crystal	space group	system	theory	remark	result
monoclinic hafnium oxide	-	Nb–F defect pair (Nb$_\text{Hf}$–F$_\text{O}$), charge -1, spin 1/2, on the O site with 3 Hf at a mean 2.08 Å, about C1 symmetry, nucleus: Nb with 6 O at 2.10 to 2.28 Å and 1 F at 2.24 Å, part of the defect and with the most spin	PBEsol on HSE06 geometries	this charge is never the stable one	integrated spin magnetization in the atom's Voronoi volume 0.789 electrons
α-gallium nitride	-	vacancy–Ca defect pair (v$_\text{N}$–Ca$_\text{Ga}$), charge +1, spin 1/2, about Cs symmetry, nucleus: Ga with 4 N at 1.93 to 2.03 Å, 6.27 Å from the atom with the most spin	hybrid DFT (HSE06)	-	⁶⁹Ga nuclear quadrupole coupling eQV_zz/h 20.1 MHz; asymmetry parameter η 0.38; integrated spin magnetization in the atom's Voronoi volume 0.002 electrons; local s-channel spin population (PAW-sphere projection) 0.001 electrons; atomic p spin population ρ$_p$ (PAW sphere) 0.001 electrons
amorphous form of AlOF	-	ligand transfer F* + NbCl5 → Cl* + NbFCl4, which hands Cl to a top Al atom (originally bonded to 4 F and 2 O), surface unit cell of 1.39 nm²	HSE06-D3(BJ)//r2SCAN+rVV10	r2SCAN+rVV10 missed its lab check on barriers; a higher saddle may lie on the way; a lower path may exist; one site of one small amorphous model; the barrier may be largely the molecule's release from another site; the starting site has a lower form	E$_a$ from the adsorbed state 1.45 eV; apparent activation barrier relative to the separated reactants -0.20 eV; reverse barrier height referenced to the adsorbed products 0.09 eV; maximum energy climb along the path through desorption, from any state to a later one 1.70 eV
alpha-alumina	-	vacancy–Zn defect pair (v$_\text{O}$–Zn$_\text{Al}$), charge +2, spin 1/2, about C1 symmetry, nucleus: O with 3 Al at 1.84 to 2.03 Å and 1 Zn at 2.01 Å, 2.55 Å from the atom with the most spin	DD-PBE0 on HSE06 geometries	-	isotropic hyperfine interaction with the oxygen-17 nucleus -30.9 MHz; anisotropic part b of the ¹⁷O hyperfine interaction (A∥ = a$_{iso}$ + 2b) -30.2 MHz; integrated spin magnetization in the atom's Voronoi volume 0.175 electrons
adsorbed Mn6 cluster on otherwise adsorbate-free wurtzite ZnO(10$\bar{1}$0)	-	before reaction with the surface	DFT-PBEsol	the same calculation in r2SCAN+rVV10 missed its lab check; a larger cell may hold a lower, longer shape; the flat form isn't level	E(heaped or upright) − E(flat-lying) -0.09 eV
hexagonal lanthanum oxide	P$\bar{3}$m1	Sr–Al defect pair (Sr$_\text{La}$–Al$_\text{La}$), charge 0, spin 1/2, about C1 symmetry, nucleus: O with 5 La at 2.63 to 2.79 Å and 3 O at 2.74 to 2.98 Å, with the most spin	hybrid DFT (HSE06)	a lower, rearranged state exists	isotropic hyperfine interaction with the oxygen-17 nucleus -46.1 MHz; anisotropic part b of the ¹⁷O hyperfine interaction (A∥ = a$_{iso}$ + 2b) -121 MHz; ¹⁷O quadrupole coupling constant -14.8 MHz; asymmetry parameter η 0.01; integrated spin magnetization in the atom's Voronoi volume 0.833 electrons; local s-channel spin population (PAW-sphere projection) 0.012 electrons
Mg/Nb co-substituted HfO$_2$ (monoclinic, P21/c) with cation fractions of 3.12% and 6.25%, respectively	-	fully relaxed, single Hf$_{29}$Nb$_2$MgO$_{64}$ SQS	DFT-PBEsol	not checked against measurements	ΔE vs. Pca2_1 -58.7 meV per formula unit
Ta segregated at the Σ3 (111)[1$\bar{1}$0] symmetric tilt grain boundary in fcc Rh	-	one impurity atom per 0.75 nm²	DFT-PBEsol	the same calculation in r2SCAN missed its lab check	solute segregation energy to the lowest-energy site from a substitutional site in bulk Rh (negative if bound) -0.08 eV
4H-silicon carbide	-	Au atom occupying a Si lattice site, 4H polytype, charge +1, spin 1, on the hexagonal site of Si, about Cs symmetry, nucleus: C with 4 Si at 1.88 to 1.89 Å, 6.38 Å from the atom with the most spin, mean of 3 alike	r2SCAN on HSE06 geometries	the ground state is unsure; in a test radical the isotropic part was over 25% off the all-electron value	¹³C Fermi contact term a 7.95 MHz; dipolar ¹³C hyperfine coupling constant T (A∥ = a$_{iso}$ + 2T) 2.09 MHz
near-interfacial O_i defect in the a-HfO$_2$/single-layer WSe$_2$ heterostructure	-	0.2 Å into the monolayer WSe2 from interface 1, bonded to 1 Hf + 1 Se at charge 0, bonded to 3 Hf at charge -2	HSE06+D3(BJ)	one site in one model; one charge is only metastable; the defect moves or rebonds away from this site; not converged with the cell's size; its depth differs with its charge; this method missed its lab check	0/-2 transition energy above the valence-band top of single-layer WSe$_2$ -0.07 eV; E$_C$ − ε(0/-2) for monolayer WSe$_2$ 1.82 eV; thermodynamic transition level ε(0/-2) relative to the valence band maximum of amorphous HfO$_2$ 2.30 eV; (0/-2) charge transition level below the CBM of amorphous HfO$_2$ 3.26 eV; -1/-2 transition energy above the valence-band top of single-layer WSe$_2$ -1.29 eV; E$_C$ − ε(-1/-2) for monolayer WSe$_2$ 3.03 eV
cubic yttrium oxide	Ia$\bar{3}$	Zn atom occupying an Y lattice site, charge +1, spin 1, on the Y site with 6 O at a mean 2.28 Å, about C2 symmetry, nucleus: O with 1 Zn at 2.00 Å and 3 Y at 2.29 to 2.33 Å, 3.02 Å from the atom with the most spin, mean of 2 alike	r2SCAN on HSE06 geometries	a lower, rearranged state exists; in a test radical the isotropic part was over 25% off the all-electron value	isotropic hyperfine interaction with the oxygen-17 nucleus -2.16 MHz; anisotropic part b of the ¹⁷O hyperfine interaction (A∥ = a$_{iso}$ + 2b) -2.72 MHz
Ga on Al's site near the interface of Al2O3 on GaN(0001)	-	0.9 Å into the amorphous Al2O3 from interface 2, the N face, (000-1), of GaN against Al2O3, at a site bonded to 1 N + 3 O	hybrid DFT (HSE06)	one site in one model; shallow levels aren't counted	stable charge from the valence band maximum to the conduction band minimum of GaN 0.00 e
shorted PbTiO$_3$-based FeCAP (P4mm phase, (001) orientation) with Cr(001) electrodes	-	16 cation planes thick, ending in TiO2 below and PbO above, bcc Cr strained to fit the film, abrupt single-domain model, polarized toward the top interface, at the interface that the polarization points toward	r2SCAN+rVV10	not checked against measurements	interface distance d from the film's terminal cations to the electrode's first atomic layer 2.27 Å; interface-plane rumpling on the electrode side 0.63 Å; net Bader charge on the half of the electrode adjacent to the interface 1.85 e/nm²; mean Bader charge on the outermost oxygen atoms of the film -1.25 e; maximum protrusion of film oxygen beyond the film's outermost cations -0.02 Å
amorphous InGaZnO4 (cooled at 3 K/ps)	-	hydroxyl's O at interstitial H (charge +1)	LAK ΔSCF on r2SCAN geometries	a learned potential made the glass; some sites include a lasting rearrangement of the glass	O 1s ΔBE spread (1σ over 33 sites) 0.30 eV
clean (0001) surface of β-Si$_3$N$_4$	-	Ti atom (bonded to 4 O, and to N of the surface) of intact adsorbed Ti(OiPr)4, areal coverage of 0.67 per square nanometer	HSE06 ΔSCF on r2SCAN+rVV10 geometries	not checked against measurements; the surface is metastable, as it has a lower form; less sure, as electrons probably drifted into a level that the hole pulls down; less sure for a transition metal in a compound	core-level Ti 2p3/2 binding-energy shift (relative to Ti bonded to 4 O in gaseous Ti(OiPr)4) 0.88 eV
gas-phase reaction HCl + SiF(OSiH3)3 → HF + SiCl(OSiH3)3	-	second reactant: a molecular model of a fluoride; surface modeled: silica	ωB97X-D3(BJ)	-	Δ$_r$S(298 K, 1 bar) 7.0 J/(mol K)
3C-gallium phosphide	-	I atom occupying a P lattice site	hybrid DFT (HSE06)	-	nearest-neighbour I–Ga distance, charge state +2 2.74 Å; displacement of I from the lattice site in charge state +2 0.03 Å; nearest-neighbour I–Ga distance, charge state +1 2.74 Å; displacement of I from the lattice site in charge state +1 0.22 Å; nearest-neighbour I–Ga distance, charge state 0 2.74 Å; displacement of I from the lattice site in charge state 0 0.32 Å
TiO$_2$ in the rutile structure with Ti partially replaced by Dy and Ta (1 and 1, respectively, in 16 formula units)	-	energetically preferred among the configurations studied, no residual stress, space group No. 8 (Cm), a ≤ b (ideal rutile host axes), monodomain at 0 K with strain held fixed	DFT-PBEsol	the same calculation in r2SCAN+rVV10 missed its lab check; the rutile cell can't hold a distortion that may lower it; functionals disagree on how polar it is; undoped rutile TiO2 comes out much too soft	secant permittivity along b between ±1 MV/cm 282; induced polarization along b at 1 MV/cm (stiffer sense) 23.00 μC/cm2; dielectric energy density at 1 MV/cm applied in the less easily polarised sense of the b axis 10.71 J/cm³; b-axis polarisation at 1 MV/cm relative to zero field (softer sense) 26.69 μC/cm2; stored energy density ∫E dP from 0 to 1 MV/cm along b, on the softer side of the P–E curve 12.55 J/cm³
hydroxylated m-ZrO$_2$($\bar{1}$11) at a bridging OH coverage of 4.5 nm⁻²	-	O atom (bonded to O and 3 Zr of the surface) of adsorbed atomic O, areal coverage of 0.75 per square nanometer	r2SCAN ΔSCF on r2SCAN+rVV10 geometries	not checked against measurements; a bond of the surface opens	O 1s XPS shift due to initial-state effects, relative to O with 2 bonded H neighbors in H$_2$O vapor 1.15 eV
gaseous WH2(PH2)Cp	-	-	r2SCAN-D4//ωB97X-D3(BJ)	-	triplet energy relative to the singlet state 8.3 kJ/mol
GaAlAs$_2$:S (P-4m2, [S] = 6.8×10²⁰ cm⁻³, 3.12% of As sites)	-	neutral dopants arranged periodically in an ordered alloy, fixed undoped r2SCAN cell, without spin-orbit interaction	HSE06 on r2SCAN geometries	this method missed its lab check; the sampled k-points may miss some valleys	E$_F$ − E$_V$ 2.224 eV; shift of the absorption edge to higher energy 0.357 eV; optical effective mass of the conduction electrons 0.330 m0; bare free-carrier plasmon energy 1.69 eV
In-Ga-Zn oxide (amorphous, 3:2:1 metal atomic ratio)	-	In atom (bonded to 6 O; 3.23 Å from the defect) at an O vacancy holding two H (charge 0; as two H on metals; the missing O was bonded to 2 In and 1 Ga; nearest metals Ga at 2.0 Å, In at 2.0 Å, In at 2.2 Å, Ga at 3.2 Å and Ga at 3.4 Å)	DFT (r2SCAN)	such values missed their lab check, which had only other elements; a learned potential made the glass	¹¹⁵In NQCC (C_Q) -186 MHz; electric field gradient asymmetry parameter 0.64
encounter complex in the gas-phase protolytic reaction of Ti(CH$_3$O)$_2$Cl$_2$ with CH$_3$OH yielding Ti(CH$_3$O)$_3$Cl and HCl	-	spin-zero state	PW6B95-D3(BJ)//ωB97X-D3(BJ)	not checked against measurements	relative enthalpy ΔH at 298 K (isolated reactants taken as zero) -46.5 kJ/mol
Si–N bond cleavage by aqueous H$_2$F$_3$⁻ in the silicon nitride cluster model Si(NH$_2$)$_2$(OH)-NH$_2$	-	3 additional explicit water molecules, 1 M etchant, associative mechanism, second alternative to the lowest pathway found	LC-ωPBE-D3(BJ)/SMD//B3LYP-D4	this method missed its lab check; ωB97M-V's Si-N barriers are far below those from measured etch rates	Gibbs free energy barrier at 25 °C (largest rise from the reactants or any preceding minimum) 36.7 kJ/mol